First-principles data

compound & space group & system & method & enthalpy of formation [eV per atom] & experiment \\
\hline
PdNiGe & P4/nmm & - & RPA@r2SCAN & -0.44 & - \\
Zn2SnPbPBi2Sb & P1 & 2 + 2 superlattice & DFT (PBEsol) & 0.08 & - \\
Ti2Cd & I4/mmm & - & PET-OMAD-S (machine-learned potential) & -0.11 & - \\
Mg4Ru2CuAg & P4/mmm & 2 + 2 superlattice & PET-OMAD-S (machine-learned potential) & 0.00 & - \\
Ti2Ni2SiGe & Pmc21 & (4,4) superlattice & PET-OMat-S (machine-learned potential) & -0.74 & - \\
GdVO4 & I41/amd & - & DFT (PBEsol) & -3.07 & - \\
Sr2Au3Al4As & P-4m2 & - & PET-OMat-S (machine-learned potential) & -0.62 & - \\
cubic indium nitride & - & - & DFT-LDA & -0.20 & InN (wurtzite, P63mc): formation enthalpy = -0.109 eV/atom (298 K) \\
NbMoSe4 & P3m1 & 3 + 3 superlattice & rev-vdW-DF2 & -0.77 & - \\
Y2ZnMg & P4/mmm & - & PET-OMAD-S (machine-learned potential) & -0.23 & - \\
YLuH2ClI3 & P3m1 & 1 + 1 superlattice & r2SCAN+D3(BJ) & -1.66 & - \\
VZnAlGa & Pmm2 & 2 + 2 superlattice & PET-OMAD-S (machine-learned potential) & -0.17 & - \\
CdPbAs2 & I-42d & - & r2SCAN meta-GGA & -0.07 & - \\
V4Pt & R-3m & - & r2SCAN meta-GGA & -0.32 & - \\
Ti2Pd2SiGe & Pmn21 & - & SevenNet-l3i5 (machine-learned potential) & -0.79 & - \\
Cu2C2N2SeS & P3m1 & 2 + 2 superlattice & HSE06 hybrid DFT & 0.14 & - \\